{"compound": "amorphous InGaZnO4", "system": "O atom (bonded to 2 Ga and 1 Zn; 2.88 Å from the defect) at an O vacancy (charge +2; the missing O was bonded to 3 In and 1 Ga; nearest metals In at 2.2 Å, Ga at 2.4 Å, In at 2.4 Å, In at 2.6 Å and Ga at 3.4 Å)", "method": "HSE06 on r2SCAN geometries", "remark": "such values missed their lab check; a learned potential made the glass", "C_Q(¹⁷O) [MHz]": 5.67}